* WPt6Cu intermetallic (P4/mmm, No. 123), substitutional palladium on the platinum site (next to 4 Cu and 8 Pt), 1-in-24 replacement: r2SCAN DOS within ~0.4 eV of EF 0.668 states/eV per atom
* zirconium gallium nitride Zr4GaN3 (P6_3/mmc, No. 194), neutral vacant gallium site, 48-site supercell: r2SCAN+rVV10 DOS within ~0.4 eV of EF 0.318 states/eV per atom
* Mg2MnIr5B2 (P4/mbm), Pd substituting for Ir (4-fold site), 1 in 20: r2SCAN+rVV10 (remark: not the ground state) DOS within ~0.4 eV of EF 0.356 states/eV per atom, near-EF spin polarization 22.67 %, total magnetization of the cell 14.08 μB, highest spin moment of any atom 3.568 μB
* ScPdGa4 intermetallic (P2_1/m, No. 11), substitutional silicon on the gallium site (5-fold site), 1-in-16 replacement: HSE06 DOS within ~0.4 eV of EF 0.235 states/eV per atom
* Mg3In2Sn3 intermetallic (P-1, No. 2), substitutional bismuth on the tin site (next to 4 In, 6 Mg and 2 Sn), 1-in-12 replacement: PBEsol DOS within ~0.4 eV of EF 0.425 states/eV per atom
* Ni3AuInBi intermetallic (P3m1, No. 156), neutral vacant nickel site (next to 3 Au, 3 Bi, 2 In and 6 Ni), 36-site supercell: HSE06 DOS within ~0.4 eV of EF 0.355 states/eV per atom
* PdPt19Al12 intermetallic (Cm, No. 8): HSE06 DOS within ~0.4 eV of EF 0.232 states/eV per atom
* Sc2Ga5Al intermetallic (Pbam, No. 55): PBEsol DOS within ~0.4 eV of EF 0.366 states/eV per atom